According to DFT (LDA), GaAl2Li4BSe8 [C2] has a harmonic average of the effective mass of holes over crystal directions of 0.489 m₀.
At the DFT-PBEsol level, In5Ni2Zr [I4/mmm] shows a single-crystal elastic constant C33 of 156.3 GPa, a single-crystal elastic constant C44 of 56.19 GPa, a Poisson's ratio ν_H in the Hill approximation of 0.291, a v_L (polycrystal) of 4.368 km/s, an isotropic aggregate V_S of 2.371 km/s and an elastic Debye temperature θ_D of 298.9 K.
According to r2SCAN-L, NbW3Mo6 [P21/m] has an electronic density of states near the Fermi level (within about 0.4 eV) of 0.521 states/eV per atom.
According to DFT-HSE06, RhSc3 [Pnma] has an electronic density of states near the Fermi level (within about 0.4 eV) of 0.670 states/eV per atom.
At the mBEEF level, the neutral v_Sc defect (next to 1 Au, 3 S and 2 Se) in AuSc4SeS2 [P2/m] (32-atom supercell, referenced to the pure elements) (remark: doubtful: it includes the strain energy of another functional's geometry) shows a formation energy E_f of 1.27 eV.
At the DFT-PBEsol level, the neutral Pd_Cr defect in Cu2Pd9Cr [P4/mmm] (48-atom simulation cell) (remark: not the ground state; doubtful) shows a total magnetization of the cell of 7.949 Bohr magnetons.
According to DFT-PBEsol, the (10-10) SrBa2S3 surface [P-3m1] (film thickness 11.4 Å) has a specific surface energy of 0.97 J/m².
According to DFT-HSE06, the neutral v_Sr defect (site 3 of 3) in Bi3Sr5O [Fmmm] (36-atom simulation cell) has an electronic density of states near the Fermi level (within about 0.4 eV) of 0.180 states/eV per atom.
At the DFT-r2SCAN level, PbMo3 [Pm-3n] shows an atomic volume of 17.1 Å^3/atom.
According to PBEsol+U, the Nb_Si defect (6-fold site) in benitoite-type BaSi4O9 (1/8 substitution) has a total magnetization of the cell of 0.996 Bohr magnetons and a highest spin moment of any atom of 0.801 Bohr magnetons.
According to DFT-HSE06, the (001) Te surface [Pm-3m] (film thickness 9.5 Å) has an electronic density of states near the Fermi level (within about 0.2 eV) of 0.541 states/eV per atom.
According to r2SCAN+D3(BJ)-ATM, the neutral Y_Sc defect (site 1 of 3) in ordered YSc1.5In0.5N3 [C2] (36-atom supercell, referenced to the pure elements) has a formation energy E_f of 0.52 eV.
According to PET-OMat-S (machine-learned potential), Sn2Ge5C [Pm] has an elastic Debye temperature θ_D of 280.7 K.
At the MACE-MPA-0 (machine-learned potential) level, the neutral v_Sn defect (next to 6 Ni) in Sn5InNi3 [P6/mmm] (27-atom supercell, referenced to the pure elements) shows a formation energy E_f of 2.56 eV.
According to DFT-r2SCAN, the neutral v_N defect (site 1 of 4) in ordered Ta0.25Nb1.75N [P3m1] (48-atom simulation cell) has a mean radial shift ⟨Δr⟩ of the defect's first neighbours (negative if inward) of 0.017 angstrom and a maximum host-atom displacement of 0.029 angstrom.
At the DD-RSH-CAM level, the N_Se defect (4-fold site) in ZnYCsSe3 [Cmcm] (1/18 substitution) (remark: doubtful) shows a total magnetization of the cell of 1 Bohr magnetons.